DFT results

| crystal | case | functional | remark | log10 of the uptake rate on Si3N4 over that on SiO2 (150 °C) | log10 of the uptake rate on Si3N4 over that on SiO2 (250 °C) |
|---|---|---|---|---|---|
| amorphous Si3N4 with 4.3 NH2 and 4.3 NH per nm² versus amorphous SiO2 with 4.1 OH per nm² | initial uptake of bis(2,4-dimethylpentadienyl)ruthenium with no inhibitor, precursor at 10 Pa | transition-state theory on rev-vdW-DF2//r²SCAN+rVV10 (no better than guessing on published processes) | this method missed its lab check on sticking probabilities; first steps on ideal surfaces, not a film's selectivity; one patch of a glass that a learned potential made; the slab has a lower form; this approach missed its lab check on selectivity; uptake on Si3N4 may be too high; uptake on SiO2 is rough | -1.0 | -1.4 |